Calculated properties

Within r²SCAN, ordered CuAl0.5Ga0.5S0.5Se1.5 in P1, triclinic is found to have a hole mass (harmonic mean over directions) of 0.413 m_e.
Within HSE06, NbCoCu4 in F-43m, cubic (in the NbIrCu4 lattice) (remark: doubtful) is found to have a shear modulus (Hill average) of 79.35 GPa, a Young's modulus (Hill average) of 205.5 GPa, an elastic constant C11 of 259.9 GPa, an elastic constant C12 of 120.4 GPa, an elastic constant C44 of 86.51 GPa and a Poisson's ratio (Hill average) of 0.295.
Within r²SCAN, Y3CoZn2 in P4/mmm is found to have a magnetic moment of 0.09 μB per atom.
Within MACE-MPA-0 (machine-learned potential), Ca2MgPt4Ge3 in P-4m2, tetragonal is found to have a bulk modulus of 89 GPa.